According to r²SCAN, RbLi2F3 (Pbcn) has a volume of 13.1 Å³ per atom. At the HSE06 level, BBrN2Sr2 (R-3m, #166) shows a calculated least direct gap of 4.02 eV, a density of 3.73 g/cm³ and an energy above competing phases of -52 meV/atom. In experiments on BBrN2Sr2 (trigonal), the density is 3.77 g/cm³ (X-ray density). According to r²SCAN, Nb2O3 (R-3, #148) has a density of 5.69 g/cm³ and a cohesive energy of 6.86 eV/atom. At the PBEsol+DMFT at 600 K with a fixed double counting, paramagnetic level, GdCoC (P42/mmc) (double counting: fixed, kelvin: 600) shows a paramagnet's gap by DMFT of 0.0 eV, a mass enhancement by DMFT of 2.4, an electronic heat capacity coefficient γ by DMFT, per formula unit of 22.0 mJ/(mol K²), a paramagnet's largest lasting local moment along one axis by DMFT of 0.7 μB and a largest instantaneous local moment along one axis by DMFT of 1.55 μB.